First-principles data

Within DFT-r2SCAN, ScNbO3 [Imm2, orthorhombic] is found to have a theoretical least direct gap of 0.39 eV.